Compound, Space group, Case, Theory, Remark, Result
surface reaction cyclo[CH₂CH₂CHCHCH](ads) → CpH(ads) + H(ads) on Co/Si-terminated CoSi(100), -, -, harmonic transition-state theory on rev-vdW-DF2, this method missed its lab check on barriers, "log10 of the forward rate constant in s⁻¹ (200 °C) 4.1; log10 of the forward rate constant in s⁻¹ (300 °C) 5.6; log10 of the forward rate constant in s⁻¹ (400 °C) 6.7; log10 of the backward rate constant in s⁻¹ (300 °C, per site at unit coverages) 8.5"
fluorinated wurtzite ZnO(101̄0) with 11.9 F/nm², -, "reaction Zn* + 2 F* + 2 HCl(g) → Zn vacancy + ZnCl2(g) + 2 HF(g) at a top Zn atom (originally bonded to 4 F and 1 O), lateral cell area of 1.34 nm²", RPBE//r2SCAN+rVV10, "r2SCAN+rVV10 missed its lab check on which materials etch; the surface is metastable, as it has a lower form", overall reaction energy per atom removed 0.19 eV
amorphous Ga-Zn oxide (Ga:Zn = 2:1), -, "Ga atom (neighbours O at 1.86, 1.87, 1.91 and 2.11 Å; nearest metal Ga at 2.65 Å; 4.86 Å from the defect) at an O vacancy holding one H (charge 0; as H on metal; the missing O was bonded to 2 Ga and 2 Zn; nearest metals Zn at 1.7 Å, Ga at 2.1 Å, Zn at 2.4 Å, Ga at 2.5 Å and Ga at 3.5 Å)", LAK on r2SCAN geometries, not checked against measurements; a learned potential made the glass; the isotropic part lacks core polarization; this form is never the stable one in HSE06, isotropic ⁶⁹Ga hyperfine coupling 826 MHz; principal ⁶⁹Ga hyperfine value (smallest in size) 793 MHz; principal ⁶⁹Ga hyperfine value (middle in size) 802 MHz; principal ⁶⁹Ga hyperfine value (largest in size) 884 MHz
β-silicon nitride, P6₃/m, "iridium dopant on a silicon site (Ir_Si), total magnetic moment 2 μB for q = -1 and 1 μB for q = -2", r2SCAN, "the spin is unsure; the carrier changes its orbital on the way; other motions may carry the capture; such barriers missed their lab check, and real ones can be far lower", Marcus capture barrier (electron capture at charge -1) 0.20 eV
gas-phase ion-pair formation e⁻ + InCl3(PMe3) → InCl3⁻ + PMe3⁺ + e⁻, -, -, ωB97M-V//ωB97X-D3(BJ), not checked against measurements, thermochemical threshold energy at 0 K 6.85 eV
ZrOs, Pm3̄m, cell and coordinates from the r²SCAN meta-GGA, PBEsol, -, mean Fermi velocity 9.04 ×10⁵ m/s
bulk rutile (P42/mnm) TiO2, -, -, r2SCAN+rVV10, not checked against measurements, volume per cation 31.00 Å³
amorphous Al₂O₃ surface with an OH density of 7.2 nm⁻², -, "reaction [C4H7O2]* + MoO2Cl2 → Cl* + [C4H7O2]MoO2Cl* at a full inhibitor layer of butanoic acid (bound by nPrCOOH + OH* → C4H7O2* + H2O; 4.5 per nm²), supercell area 1.11 nm², p_gas = 10 Pa", transition-state theory on rev-vdW-DF2//r2SCAN+rVV10, not checked against measurements; an unconfirmed saddle; one patch of a glass that a learned potential made; the slab has a lower form; with estimated vibrations, log10 of the rate constant of the reaction from the adsorbed state in s⁻¹ (400 °C) 1.9
reaction Ti(CH3)CpCl2* + H* → TiCpCl2* + CH4* on Al-terminated Al3Ti(110), -, -, r2SCAN+rVV10//rev-vdW-DF2, this method puts whole depositions too far uphill; may include the slab's own magnetism, reaction energy (each species adsorbed separately) -1.35 eV
corundum-type gallium(III) oxide, -, "carbon dopant on an oxygen site (C_O), 1×10²⁰ cm⁻³ defects in the +4 charge state, C displaced on relaxation into an interstitial–vacancy-like pair, without phonon–carrier scattering", PBEsol (partly with r2SCAN force constants) + T-matrix and Boltzmann transport, the same calculation in r2SCAN missed its lab check on dopants that give free carriers; the defect's scattering is probably a little low, mean phonon-defect scattering rate (1.5 THz) 55 ns⁻¹; mean phonon-defect scattering rate (2 THz) 250 ns⁻¹; mean phonon-defect scattering rate (3 THz) 340 ns⁻¹; mean phonon-defect scattering rate (4 THz) 230 ns⁻¹; mean phonon-defect scattering rate (6 THz) 230 ns⁻¹; mean phonon-defect scattering rate (8 THz) 260 ns⁻¹
bare Ru(0001), -, "Cl atom (in Cl3Hf; bonded to Hf, and to Ru of the surface; one of 2 alike) of the adsorbed product of the step HfCl4 → HfCl3* + Cl*, coverage 0.99 per nm²", r2SCAN+rVV10, the product may have lower forms, bond length Cl-Hf 2.41 Å; bond length Cl-Ru (to the surface) 2.53 Å; height above the adsorbate-free surface's top heavy atom 2.6 Å
aqueous cleavage of the Si-O bond of SiF3-OSi(CH3)3 (a cluster model of a silylated oxide or low-k film) by F⁻, -, "3 added explicit waters, c(etchant) = 1 mol/L, along the associative path", ωB97M-V/C-PCM//B3LYP-D4, this method missed its lab check, Gibbs energy of the product complex relative to the separated reactants (25 °C) -14.8 kJ/mol
hydroxylated monoclinic ZrO₂ (1̄11) surface with a bridging OH density of 4.5 nm⁻², -, "reaction O-H* + MoCl5 → O-MoCl4* + HCl at a full inhibitor layer of aniline (bound by aniline + OH* → C6H6N* + H2O; 2.3 per nm²), lateral cell area: 1.33 nm²", optB88-vdW//r2SCAN+rVV10, not checked against measurements; the separated products may be too high, reaction energy (from the separated reactants to the separated products) -0.77 eV
(CH3)2AlCl adsorbed on unterminated GaSb(110), -, "molecular adsorption, coverage 0.63 nm⁻²", rev-vdW-DF2//r2SCAN+rVV10, "the same calculation in r2SCAN+rVV10 missed its lab check; counts from the monomer, though the vapour can be largely dimers", adsorption energy (negative if bound) -1.17 eV
3C-SiC, F-43m, "Mg on Si's site, in its lowest form at each charge", HSE06, not checked against measurements, transition level above valence band (-1/-2) 1.27 eV; pressure coefficient of the transition level's height above the valence band (-1/-2) 2 meV/GPa; pressure coefficient of the transition level's depth below the conduction band (-1/-2) -5 meV/GPa
C6* (ring) → C6* (chain) on Mo₃Si(110) (Si-terminated), -, "chain-C6: a chain of bare carbon atoms, ring-C6: a ring of bare carbon atoms", optB88-vdW//rev-vdW-DF2, the same calculation in rev-vdW-DF2 missed its lab check, activation barrier from the adsorbed reactant 0.69 eV